Simulation summary

InNb2O6 (C2/m, monoclinic) was studied in GGA-PBEsol, where its calculated band gap equals 0.00 eV.